DFT results

With r²SCAN, we obtain for NaLiTaNbO6 in R3 (remark: doubtful: it includes the strain energy of another functional's geometry) a heat of formation of -2.8 eV per atom. Calculations on Hg5Sn in R32 (+1.5% axial strain in the [0001] direction) with GGA-PBE yield a D(E) averaged from about 0.2 eV below to about 0.2 eV above EF of 0.346 states/eV per atom.